DFT results

DFT (r2SCAN) gives YZrSi2 (#26) a mean ε2 over 800–2500 nm (interband only, no Drude term) of 27.